Computed values

## M-phase (P21/c) ZrO2 (111) film with 8 layers of metal ions and vacuum on both sides, with 4 adsorbed H2O per face in a 49 Å² surface unit cell
r2SCAN+rVV10 results
remark: not checked against measurements
average bond length in cation layer 1 from the surface (averaged over both surfaces): 2.145 angstrom
average bond length in cation layer 2 from the surface (averaged over both surfaces): 2.140 angstrom
average bond length in cation layer 3 from the surface (averaged over both surfaces): 2.142 angstrom
average bond length in cation layer 4 from the surface (averaged over both surfaces): 2.143 angstrom

## a free-standing (111) film of 8 cation layers cut from monoclinic (P21/c) Hf0.5Zr0.5O2, Hf and Zr in alternate planes, with 4 × (O replaced by 2 F) on each face per 49 Å² cell
r2SCAN+rVV10 results
remark: not checked against measurements
average nearest-neighbour bond length in cation plane 1 starting from the higher-vacuum-level face: 2.089 angstrom
average nearest-neighbour bond length in cation plane 2 starting from the higher-vacuum-level face: 2.135 angstrom
average nearest-neighbour bond length in cation plane 3 starting from the higher-vacuum-level face: 2.134 angstrom
average nearest-neighbour bond length in cation plane 4 starting from the higher-vacuum-level face: 2.134 angstrom
average nearest-neighbour bond length in cation plane 5 starting from the higher-vacuum-level face: 2.134 angstrom
average nearest-neighbour bond length in cation plane 6 starting from the higher-vacuum-level face: 2.134 angstrom

## M-phase (P21/c) HfO2 (011) film with 8 layers of metal ions and vacuum on both sides, both in-plane lattice parameters strained by +3%, bare faces
r2SCAN+rVV10 results
remark: not checked against measurements
average bond length in cation layer 1 from the surface (averaged over both surfaces): 2.059 angstrom
average bond length in cation layer 2 from the surface (averaged over both surfaces): 2.128 angstrom
average bond length in cation layer 3 from the surface (averaged over both surfaces): 2.128 angstrom
average bond length in cation layer 4 from the surface (averaged over both surfaces): 2.139 angstrom